GdTa7O19 (P-6c2), neutral O vacancy (V_O), Wyck. 4h, x/a = 1/3, y/b = 2/3, z/c = 0.17, O-rich chemical potentials
functional: DFT (r2SCAN)
formation energy: 4.70 eV